| formula | space group | theory | result |
|---|---|---|---|
| HfPt2S4Se2 | No. 164 | r2SCAN+rVV10 | hole mass (harmonic mean over directions) 1.176 m_e |
| YTlSe2 | No. 194 | WC | hole mass (harmonic mean over directions) 0.267 m_e |
| Ag2ZnCl4 | I-4 | DFT-r2SCAN | hole mass (harmonic mean over directions) 2.424 m_e |
| Mg4SiGeO8 | F-43m | DFT-r2SCAN | hole mass (harmonic mean over directions) 2.158 m_e; highest zone-centre vibration of the computed cell 803.7 cm⁻¹; energy of mixing from Mg2SiO4 and Mg2GeO4 in the Fd-3m structure 4.629 meV/atom |